{"compound": "a-Si0.6Y0.4O1.54N0.17/4H-SiC insulator-semiconductor interface", "method": "r2SCAN meta-GGA", "remark": "a learned potential made the glass", "density ρ of the insulating film [g cm⁻³]": 3.48, "optical dielectric constant of the insulator": 2.92}